{"formula": "aqueous cleavage of the Si-O bond of SiF3-OAs(OH)2 (a cluster model of arsenic-doped oxide) by HF with H3O⁺", "case": "3 further explicit waters, etchant at 1 mol/L, its parts already together, associative path", "xc": "ωB97M-V/SMD//B3LYP-D4", "remark": "this method missed its lab check", "gas-phase electronic term ΔE‡_gas of the Gibbs energy of activation at 25 °C [kJ mol⁻¹]": -41.5, "continuum solvation contribution to the Gibbs energy of activation at 25 °C [kJ mol⁻¹]": 3.0, "zero-point vibrational energy (ZPVE) contribution to the Gibbs energy of activation at 25 °C [kJ mol⁻¹]": 13.0, "thermal enthalpy correction to ΔG‡ (excluding ZPE) at 25 °C [kJ mol⁻¹]": -2.1, "entropy correction (-TΔS) to the Gibbs activation energy at 25 °C [kJ mol⁻¹]": 60.8}